1. LaCoC2H in Amm2: DFT-r2SCAN theoretical density 6.65 g/cc, energy above the convex hull of competing phases 50 meV/atom, cohesive energy Ec 5.54 eV atom⁻¹, Fermi-level density of states 0.14 per eV per atom
2. AlH6O12U3 in R-3: r²SCAN+U theoretical density 6.09 g/cc, energy above the convex hull of competing phases 32 meV/atom
3. LiLuS2 in R-3m: DFT-PBE theoretical density 5.22 g/cc, energy above the convex hull of competing phases -61 meV/atom, cohesive energy Ec 4.81 eV atom⁻¹
4. AsCsIr2Sb in P4/nmm: DFT-r2SCAN theoretical density 9.10 g/cc, cohesive energy Ec 4.54 eV atom⁻¹, Fermi-level density of states 0.28 per eV per atom
5. GaNi9Y2 in Cmmm: DFT-r2SCAN theoretical density 7.95 g/cc, energy above the convex hull of competing phases 4 meV/atom, cohesive energy Ec 4.79 eV atom⁻¹, Fermi-level density of states 0.72 per eV per atom
6. Ni3BeGa2 in P4/mmm: DFT-r2SCAN theoretical density 8.25 g/cc, energy above the convex hull of competing phases 58 meV/atom, cohesive energy Ec 4.27 eV atom⁻¹, Fermi-level density of states 0.52 per eV per atom
7. Tl3NiF5 in P4/mmm: r²SCAN+U theoretical density 8.05 g/cc, energy above the convex hull of competing phases 21 meV/atom
8. CaF6Pb in Fm-3m: r²SCAN+rVV10 theoretical density 3.78 g/cc, energy above the convex hull of competing phases 52 meV/atom, cohesive energy Ec 4.24 eV atom⁻¹
9. BiO2Rb in C2/c: DFT-r2SCAN theoretical density 6.34 g/cc, cohesive energy Ec 3.64 eV atom⁻¹
10. Be2MnO4 in C2/m: r²SCAN+U theoretical density 3.90 g/cc
11. LiCrVF6 in P321: r²SCAN+U theoretical density 3.74 g/cc
12. AuCaSi in P-6m2: DFT-r2SCAN theoretical density 6.89 g/cc, energy above the convex hull of competing phases 32 meV/atom, cohesive energy Ec 4.10 eV atom⁻¹, Fermi-level density of states 0.36 per eV per atom
13. Ba4Bi3NaO12 in Im-3m: DFT-r2SCAN theoretical density 7.36 g/cc, energy above the convex hull of competing phases -35 meV/atom, cohesive energy Ec 4.50 eV atom⁻¹
14. B2Ir3La in P6/mmm: DFT-r2SCAN theoretical density 14.68 g/cc, energy above the convex hull of competing phases 41 meV/atom, Fermi-level density of states 0.33 per eV per atom
15. Ac2CdO2S2 in P-4m2: DFT-r2SCAN theoretical density 7.05 g/cc, cohesive energy Ec 5.47 eV atom⁻¹
16. Hf2Ni2Sn in P4_2/mnm: DFT-r2SCAN theoretical density 11.86 g/cc, energy above the convex hull of competing phases 30 meV/atom, cohesive energy Ec 5.64 eV atom⁻¹, Fermi-level density of states 0.43 per eV per atom
17. YCoAl in Cmcm: DFT-r2SCAN theoretical density 5.44 g/cc, energy above the convex hull of competing phases 47 meV/atom, cohesive energy Ec 4.48 eV atom⁻¹, Fermi-level density of states 0.58 per eV per atom
18. ScSbSe3 in R3m: r²SCAN+D4 theoretical density 5.23 g/cc, energy above the convex hull of competing phases 43 meV/atom
19. Ge3Hf5 in P6_3/mcm: DFT-r2SCAN theoretical density 12.15 g/cc, energy above the convex hull of competing phases 8 meV/atom, cohesive energy Ec 6.17 eV atom⁻¹, Fermi-level density of states 0.37 per eV per atom
20. CrF6Hg in R-3: r²SCAN+rVV10 theoretical density 5.88 g/cc, energy above the convex hull of competing phases -24 meV/atom, cohesive energy Ec 3.57 eV atom⁻¹
21. F4KSb in P4/nmm: r²SCAN+rVV10 theoretical density 3.72 g/cc, energy above the convex hull of competing phases 304 meV/atom, cohesive energy Ec 3.68 eV atom⁻¹
22. MgP2Zn2 in P4_2/nmc: r²SCAN+rVV10 theoretical density 3.72 g/cc, energy above the convex hull of competing phases 58 meV/atom, cohesive energy Ec 2.88 eV atom⁻¹
23. Pd2AgGa in Immm: DFT-r2SCAN theoretical density 10.69 g/cc, energy above the convex hull of competing phases 29 meV/atom, cohesive energy Ec 3.93 eV atom⁻¹, Fermi-level density of states 0.27 per eV per atom
24. Cs2AgScCl6 in Fm-3m: DFT-r2SCAN theoretical density 3.65 g/cc, energy above the convex hull of competing phases -18 meV/atom, cohesive energy Ec 3.71 eV atom⁻¹